Calculated properties

Calculations on Al2BeSe3Te in P1 with r2SCAN meta-GGA yield a total (electronic + ionic) dielectric constant of 8.4.
When MgMoO4 (C2/m) at ambient pressure is measured, the static permittivity is 7.07 (ceramic, microwave frequency). With r2SCAN meta-GGA, we obtain for wolframite-type MgMoO4 in P2/c (at 2 GPa) a total (electronic + ionic) dielectric constant of 14.2.
Calculations on La3GaO6 in Cmc21 (at 12 GPa) with r2SCAN meta-GGA yield a total (electronic + ionic) dielectric constant of 14.0.
Calculations on BaGaInS4 in P4/nbm (on the lattice of SrGaInS4) with DFT (PBEsol) yield a total (electronic + ionic) dielectric constant of 10.1.
Calculations on CdMg3S3Se in Pmm2 with PBEsol+D3(BJ)-ATM yield a total (electronic + ionic) dielectric constant of 7.3.
Calculations on CsKH2S2 in Pm (+1% biaxial strain in the (100) plane) with r2SCAN meta-GGA yield a total (electronic + ionic) dielectric constant of 8.8.
With r2SCAN+D3(BJ)-ATM, we obtain for Cd2InKSe4 in I-42m (remark: doubtful: it relaxed to a cell whose proportions differ from the given one's by over 8%) a total (electronic + ionic) dielectric constant of 10.7.
Calculations on H6PdRb2 in Fm-3m with DFT (PBEsol) yield a total (electronic + ionic) dielectric constant of 5.8.